Simulation summary

Formula  Space group  Functional  Remark  E_form [eV/atom]
In2Ag3  P-3m1  r2SCAN  -  -0.03
Ni2AlRu6Nb3  Immm  r2SCAN  -  -0.26
Ba2Ca2Zn2AsPBi2  Cm  MACE-MPA-0+D3(BJ) (machine-learned potential)  -  -0.86
CoPd2NiGe8  C2  MS-B86bl  doubtful: it includes the strain energy of another functional's geometry  -0.24
Zn2Hg3Te5  Cm  LDA  doubtful: it includes the strain energy of another functional's geometry  -0.23
Tl2NbBr4I2  I4/mmm  SOGGA  -  -0.86
GaRuZr4  P4/mcc  PET-OMat-S (machine-learned potential)  -  -0.41
Cr4IrCoSi2  P-4m2  LDA  doubtful: it includes the strain energy of another functional's geometry  -0.15
BeCd5O6  P3m1  HSE06  -  -1.15
Au3Te6BrCl2  P1  LDA  doubtful: it includes the strain energy of another functional's geometry  -0.22
Ni6PtSn  P4/mmm  r2SCAN  -  -0.10
TlIrNbLi  F-43m  RPA@r2SCAN  doubtful: it includes the strain energy of another functional's geometry  -0.22
Ta2RuCu  P4/mmm  PET-OMat-S (machine-learned potential)  -  -0.06
FeLiS2  I41/amd  PBEsol  -  -0.66
MoVS2Te2  R3m  MACE-MPA-0 (machine-learned potential)  doubtful: it includes the strain energy of another functional's geometry  -0.53
Pt6WNb  P4/mmm  rev-vdW-DF2  doubtful: it includes the strain energy of another functional's geometry  -0.27
Hf13Ba2O22  Cmce  AM05  doubtful: it includes the strain energy of another functional's geometry  -3.07
TaNi6As  P4/mmm  r2SCAN-L  doubtful: it includes the strain energy of another functional's geometry  -0.20
Co2MoW  P4/mmm  PBEsol  -  0.01
Ti3S5Se  R3  rev-vdW-DF2  -  -1.42
NbZr2VO8  Cmm2  SCAN  doubtful: it includes the strain energy of another functional's geometry  -3.30
VTi3C4  Cmmm  HSE06  doubtful: it includes the strain energy of another functional's geometry  -0.91
CSe2  Cmce  optB88-vdW  -  0.68
Hf2V2C3  C2/m  vdW-DF3-opt1  doubtful: it includes the strain energy of another functional's geometry  -0.83